Relaxed structures from a DFT study of MoHCp adsorbed on Si-terminated Mo5Si3(110)

They can include metastable forms and reference structures, such as a clean host or a free molecule. Learned potentials proposed many of the starting structures, and made any amorphous part.

A slab (C5H6Mo31Si24), relaxed in rev-vdW-DF2 with the first 21 atoms held:
66
Lattice="10.0396 0 0 -0.743 10.012 0 0 0 22.5" pbc="T T F"
Si 9.141 0.834 6
Si 7.344 2.503 6
Si 5.547 4.172 6
Si 3.75 5.84 6
Si 1.953 7.509 6
Si 0.156 9.178 6
Mo 6.842 0.161 7.01
Mo 1.4 1.508 7.01
Mo 3.248 3.498 7.01
Mo 7.846 4.845 7.01
Mo -0.346 6.835 7.01
Mo 4.251 8.183 7.01
Si 4.121 0.834 7.129
Si 0.527 4.172 7.129
Si 6.973 7.509 7.129
Mo 8.93 2.409 8.058
Mo 5.758 2.597 8.058
Mo 5.335 5.746 8.058
Mo 2.164 5.935 8.058
Mo 1.741 9.083 8.058
Mo 8.61 9.272 8.058
Mo 4.999 0.013 9.427
Si 0.779 0.831 9.372
Si 7.456 0.824 9.376
Mo 3.243 1.653 9.429
Mo 1.413 3.351 9.444
Si 3.864 4.187 9.382
Si 7.209 4.174 9.365
Mo -0.361 4.995 9.422
Mo 7.85 6.695 9.429
Si 0.295 7.495 9.386
Si 3.611 7.495 9.379
Mo 6.083 8.322 9.428
Mo 8.923 2.402 10.719
Mo 5.72 2.598 10.73
Mo 5.356 5.761 10.75
Mo 1.745 9.108 10.738
Mo 8.598 9.245 10.726
Mo 2.17 5.916 10.776
Mo 6.855 0.18 11.744
Mo 1.419 1.478 11.728
Mo 3.262 3.451 11.75
Mo 7.812 4.875 11.702
Mo -0.382 6.839 11.739
Mo 4.275 8.213 11.713
Si 4.135 0.828 11.846
Si 0.418 4.172 11.779
Si 6.971 7.522 11.857
Si 9.148 0.843 12.765
Si 7.343 2.512 12.756
Si 5.557 4.166 12.805
Si 2.004 7.561 12.809
Si 0.142 9.17 12.792
Si 3.83 5.929 12.858
H 2.423 3.651 13.446
Mo 1.559 5.263 13.646
H 9.521 3.513 14.999
H 9.086 6.186 15.079
C 0.213 4.274 15.262
C -0.014 5.685 15.294
C 1.571 4.042 15.637
H 2.053 3.07 15.704
C 1.209 6.319 15.686
H 1.352 7.385 15.838
C 2.189 5.3 15.898
H 3.216 5.454 16.215

A slab (C5H6Mo31Si24), relaxed in rev-vdW-DF2 with the first 21 atoms held:
66
Lattice="10.0396 0 0 -0.743 10.012 0 0 0 22.5" pbc="T T F"
Si 9.141 0.834 6
Si 7.344 2.503 6
Si 5.547 4.172 6
Si 3.75 5.84 6
Si 1.953 7.509 6
Si 0.156 9.178 6
Mo 6.842 0.161 7.01
Mo 1.4 1.508 7.01
Mo 3.248 3.498 7.01
Mo 7.846 4.845 7.01
Mo -0.346 6.835 7.01
Mo 4.251 8.183 7.01
Si 4.121 0.834 7.129
Si 0.527 4.172 7.129
Si 6.973 7.509 7.129
Mo 8.93 2.409 8.058
Mo 5.758 2.597 8.058
Mo 5.335 5.746 8.058
Mo 2.164 5.935 8.058
Mo 1.741 9.083 8.058
Mo 8.61 9.272 8.058
Mo 5.003 0.02 9.429
Si 0.762 0.819 9.379
Si 7.484 0.826 9.381
Mo 3.237 1.649 9.427
Mo 1.404 3.345 9.429
Si 3.864 4.159 9.376
Si 7.223 4.161 9.365
Mo -0.35 4.986 9.429
Mo 7.859 6.684 9.422
Si 0.264 7.524 9.386
Si 3.622 7.513 9.372
Mo 6.088 8.332 9.444
Mo 8.942 2.431 10.749
Mo 5.761 2.56 10.729
Mo 5.328 5.739 10.719
Mo 2.137 5.921 10.726
Mo 1.765 9.089 10.738
Mo 8.59 9.276 10.776
Mo 6.793 0.172 11.748
Mo 1.428 1.533 11.714
Mo 3.266 3.512 11.744
Mo 7.877 4.814 11.702
Mo -0.341 6.8 11.738
Mo 4.22 8.2 11.728
Si 4.113 0.848 11.846
Si 6.98 7.4 11.779
Si 0.54 4.17 11.857
Si 7.338 2.513 12.805
Si 5.556 4.172 12.757
Si 3.757 5.848 12.765
Si 1.945 7.495 12.792
Si 0.201 9.231 12.811
Si 9.224 0.922 12.858
H 6.309 9.366 13.445
Mo 7.978 8.621 13.645
H 6.269 6.521 15.007
H 8.949 6.117 15.061
C 8.439 7.05 15.285
C 7.025 7.26 15.265
C 6.78 8.614 15.649
C 9.061 8.278 15.675
H 5.804 9.085 15.728
H 0.087 8.434 15.815
C 8.033 9.244 15.904
H 8.921 0.26 16.224

A slab (C5H6Mo31Si24), relaxed in rev-vdW-DF2 with the first 21 atoms held:
66
Lattice="10.0396 0 0 -0.743 10.012 0 0 0 22.5" pbc="T T F"
Si 9.141 0.834 6
Si 7.344 2.503 6
Si 5.547 4.172 6
Si 3.75 5.84 6
Si 1.953 7.509 6
Si 0.156 9.178 6
Mo 6.842 0.161 7.01
Mo 1.4 1.508 7.01
Mo 3.248 3.498 7.01
Mo 7.846 4.845 7.01
Mo -0.346 6.835 7.01
Mo 4.251 8.183 7.01
Si 4.121 0.834 7.129
Si 0.527 4.172 7.129
Si 6.973 7.509 7.129
Mo 8.93 2.409 8.058
Mo 5.758 2.597 8.058
Mo 5.335 5.746 8.058
Mo 2.164 5.935 8.058
Mo 1.741 9.083 8.058
Mo 8.61 9.272 8.058
Mo 4.999 0.015 9.429
Si 0.787 0.845 9.376
Si 7.464 0.838 9.372
Mo 3.244 1.655 9.427
Mo 1.416 3.358 9.429
Si 3.888 4.185 9.379
Si 7.204 4.186 9.386
Mo -0.35 4.986 9.429
Mo 7.861 6.686 9.422
Si 0.29 7.507 9.365
Si 3.636 7.493 9.381
Mo 6.086 8.329 9.444
Mo 8.941 2.436 10.726
Mo 5.755 2.572 10.738
Mo 2.143 5.92 10.749
Mo 1.779 9.083 10.73
Mo 8.616 9.279 10.719
Mo 5.33 5.764 10.776
Mo 6.823 0.19 11.728
Mo 1.388 1.489 11.744
Mo 3.225 3.468 11.714
Mo 7.882 4.842 11.738
Mo -0.312 6.806 11.702
Mo 4.237 8.23 11.749
Si 4.107 0.841 11.846
Si 7.082 7.509 11.779
Si 0.529 4.158 11.857
Si 9.134 0.826 12.765
Si 7.358 2.511 12.792
Si 5.496 4.12 12.809
Si 1.943 7.514 12.805
Si 0.156 9.168 12.757
Si 3.669 5.751 12.857
H 5.076 8.031 13.446
Mo 5.94 6.419 13.645
H 7.942 8.243 15.007
H 8.494 5.59 15.063
C 7.534 6.048 15.286
C 7.245 7.448 15.266
C 5.88 7.617 15.648
C 6.341 5.359 15.675
H 5.356 8.566 15.726
H 6.245 4.286 15.817
C 5.319 6.332 15.901
H 4.301 6.13 16.221
